α-cristobalite SiO2(101) with 4.9 single silanols per nm², reaction O-H* + GeH4 → O-GeH3* + H2 (first ligand exchange), 1.63 nm² cell by HSE06-D3(BJ)//r2SCAN+rVV10 (remark: not checked against measurements) → reactant Ead (negative for exothermic adsorption) -0.27 eV, net energy change from isolated reactants to isolated products -0.19 eV, E(adsorbed products before desorption) − E(separated reactants) -0.28 eV, volatile by-product desorption energy 0.09 eV